Simulation summary

1. NaAg4Br5 (I4/mmm), (001) biaxial strain, ε = +1.6%: HSE06 (remark: without LO-TO splitting) highest-frequency Γ mode without LO–TO splitting 162 1/cm
2. LiTiNO (Pmmn): r2SCAN (remark: without LO-TO splitting) highest-frequency Γ mode without LO–TO splitting 656 1/cm
3. Ba2SrWO6 (Fm-3m): HSEsol (remark: without LO-TO splitting) highest-frequency Γ mode without LO–TO splitting 885 1/cm
4. ZrO2 (R-3m): rVV10 (remark: without LO-TO splitting) highest-frequency Γ mode without LO–TO splitting 543 1/cm; vs experiment: ZrO2 (monoclinic, P21/c): highest zone-centre phonon = 757 cm⁻¹ (highest Raman-active mode, Raman spectroscopy)